| Compound | Space group | Case | Theory | Remark | Result |
|---|---|---|---|---|---|
| monoclinic Pd7InSb2As2 | C2/m, No. 12 | - | r2SCAN meta-GGA | - | density of states within about 0.4 eV of the Fermi level 0.328 states/eV per atom |
| rhombohedral AcCuF6 | R-3m, No. 166 | - | r2SCAN meta-GGA | - | volume 12.7 Å³ per atom |
| orthorhombic Cs2TlSb | Imm2, No. 44 | Sb-site Te, on 1 of 9 sublattice sites | HSE06 hybrid DFT | doubtful: it includes the strain energy of another functional's geometry | substitution energy -0.90 eV |
| tetragonal Nb5Te4 | I4/m, No. 87 | Te-site I, on 1 of 12 sublattice sites | DFT (PBEsol) | doubtful: it relaxed to a cell whose proportions differ from the given one's by over 8% | density of states within about 0.4 eV of the Fermi level 0.653 states/eV per atom |
| CaPb2SnTe4 | P2/m | - | HSE06 hybrid DFT | - | computed band gap 0.91 eV |
| tetragonal Sc4Hf4Bi3As | I4mm, No. 107 | - | PET-OMAD-S (machine-learned potential) | - | shear modulus (Hill average) 31.31 GPa; Young's modulus (Hill average) 83.80 GPa; highest zone-centre vibration of the computed cell 219.8 cm⁻¹; energy of mixing from ScHfBi and ScHfAs in the P4/nmm structure 26.31 meV/atom; Poisson's ratio (Hill average) 0.338; longitudinal speed of sound in a polycrystal 3.604 km/s |
| YSc2InN4 | C2/m | - | DFT (PBEsol) | doubtful | static dielectric constant 49.0 |
| tetragonal B2PAs(110) slab | I-42d, No. 122 | 11.5 Å thick film | HISS | - | computed band gap 1.35 eV |
| cubic Ti6PtAu | Pm-3, No. 200 | - | SG4 | - | density of states within about 0.4 eV of the Fermi level 1.188 states/eV per atom |
| CaIrSn | P-62m | - | DFT (PBEsol) | - | density of states within about 0.2 eV of the Fermi level 0.503 states/eV per atom |
| SrAuBi | P-6m2 | - | HLE17 | - | density of states within about 0.2 eV of the Fermi level 0.138 states/eV per atom |
| δ-AuSn | - | Au-site Ga, 12.5% Ga substitution | HSE06 hybrid DFT | - | density of states within about 0.4 eV of the Fermi level 0.337 states/eV per atom |
| monoclinic YInAlN3 | P21, No. 4 | - | revPBE0 | - | computed widest gap near the Fermi level 3.885 eV; computed gap between filled and empty levels 3.885 eV |
| monoclinic Pt5Se7Te3 | Cm, No. 8 | - | r²SCAN+D3(BJ) | - | density of states within about 0.4 eV of the Fermi level 0.294 states/eV per atom |
| tetragonal WPd5Cu4(110) slab | P4/mmm, No. 123 | 3.9 Å thick film | SG4 | - | work function 4.82 eV |
| trigonal ZrSiC2 | P3m1, No. 156 | Zr-site Ta, on 1 of 9 sublattice sites | r²SCAN+D3(BJ)-ATM+SOC | doubtful | substitution energy 0.58 eV |